AlInMgO4 in R3m, +1% uniaxial deformation along [0001]
functional: PBEsol
softest optical mode frequency at q = 0 (negative if unstable): 116.3 cm-1
directionally averaged lattice thermal conductivity κ_L at 300 K: 24.39 W/(m·K)
in-plane (⊥ c) lattice thermal conductivity at 300 K: 27.93 W/(m·K)
lattice thermal conductivity κ_L along c at 300 K: 17.30 W/(m·K)
isotropic average of the lattice thermal conductivity tensor at 300 K in the absence of isotopic disorder: 24.55 W/(m·K)

RhIn2 in I4/mcm
functional: HSE06
remark: doubtful
density of electronic states g(E) within roughly 0.2 eV on either side of the Fermi level: 0.410 states/eV per atom